Calculated properties

PBE+D3(BJ) run on InAlSe3 (No. 167) (remark: doubtful: it includes the strain energy of another functional's geometry) finished: enthalpy of formation = -0.5 eV per atom
DFT-r2SCAN run on Ag2PbSnTe4 (I-4), +0.8% biaxial strain in the (001) plane finished: calculated band gap Eg = 0.2 eV
DFT-PBEsol run on TaSbO5 (No. 26) finished: enthalpy of formation = -2.1 eV per atom
DFT (LDA) run on GaAlNP (No. 156) finished: frequency of the lowest Γ-point optical mode (negative values denote imaginary frequencies) = 75.69 1/cm
DFT-PBEsol run on AgCu2In (F-43m) finished: V/N = 15 Å³ per atom
MS2 run on GeSi5 (No. 156), +1.5% biaxial strain in the (0001) plane finished: strain energy = 6.531 meV atom⁻¹, average in-plane stress (tensile positive) = 3.316 GPa
DFT-PBEsol run on Mg4SnZnO6 (No. 10), at 4 GPa finished: mh* (harmonic average over directions) = 1.550 m₀
DFT-PBEsol run on Pb2SSe, nanosheet, +2% biaxial strain in its plane finished: calculated band gap Eg = 1.4 eV
MACE-MPA-0 (machine-learned potential) run on PbGa4 (No. 125) finished: incompressibility = 41 GPa
DFT-PBE run on BaCaZr2O6 (No. 123) finished: enthalpy of formation = -3.2 eV per atom
DFT-PBEsol run on K2CuMnF6 (No. 225) finished: enthalpy of formation = -2.4 eV per atom
DFT-PBEsol run on Ti2Pt2GeSi (P-4m2) finished: V/N = 17 Å³ per atom
SCAN run on zinc-blende GaSb (F-43m) finished: V/N = 28 Å³ per atom
PET-MAD-S 1.6 (machine-learned potential) run on NbAl5 (P6322), -1.6% uniaxial strain along [0001] finished: frequency of the lowest Γ-point optical mode (negative values denote imaginary frequencies) = 127.2 1/cm
DFT-PBE run on příbramite (copper antimony diselenide) finished: maximum distance from Cu to its first-shell neighbors = 2.451 Å
PET-OMat-S (machine-learned potential) run on PtPd3Ge4 (No. 6) finished: incompressibility = 126 GPa